First-principles data

When p-type carriers in strontium aluminum molybdenum oxide Sr<sub>4</sub>Al<sub>6</sub>MoO<sub>16</sub> in I-4m2, No. 119 is calculated with r²SCAN+SOC, the absolute Seebeck coefficient S(T = 600 K) at doping level N = 1e+18 cm⁻³ is 664 μV/K, the absolute Seebeck coefficient S(T = 600 K) at doping level N = 1e+19 cm⁻³ is 466 μV/K, the absolute Seebeck coefficient S(T = 600 K) at doping level N = 1e+20 cm⁻³ is 271 μV/K and the absolute Seebeck coefficient S(T = 600 K) at doping level N = 1e+21 cm⁻³ is 96 μV/K. When holes in Sr4CaTe5 in I4/mmm is calculated with r²SCAN+SOC, the absolute Seebeck coefficient S(T = 600 K) at doping level N = 1e+18 cm⁻³ is 551 μV/K, the absolute Seebeck coefficient S(T = 600 K) at doping level N = 1e+19 cm⁻³ is 354 μV/K, the absolute Seebeck coefficient S(T = 600 K) at doping level N = 1e+20 cm⁻³ is 168 μV/K and the absolute Seebeck coefficient S(T = 600 K) at doping level N = 1e+21 cm⁻³ is 54 μV/K. When mobile electrons in cubic dicalcium stannide in Fm-3m, No. 225 is calculated with HSE06+SOC, the absolute Seebeck coefficient S(T = 600 K) at doping level N = 1e+18 cm⁻³ is -560 μV/K, the absolute Seebeck coefficient S(T = 600 K) at doping level N = 1e+19 cm⁻³ is -364 μV/K, the absolute Seebeck coefficient S(T = 600 K) at doping level N = 1e+20 cm⁻³ is -180 μV/K and the absolute Seebeck coefficient S(T = 600 K) at doping level N = 1e+21 cm⁻³ is -60 μV/K. We ran HSE06+SOC on mobile electrons in ZrPO<sub>4</sub>F in C2/c, No. 15 and found that its absolute Seebeck coefficient S(T = 600 K) at doping level N = 1e+18 cm⁻³ is -736 μV/K, its absolute Seebeck coefficient S(T = 600 K) at doping level N = 1e+19 cm⁻³ is -538 μV/K, its absolute Seebeck coefficient S(T = 600 K) at doping level N = 1e+20 cm⁻³ is -340 μV/K and its absolute Seebeck coefficient S(T = 600 K) at doping level N = 1e+21 cm⁻³ is -151 μV/K.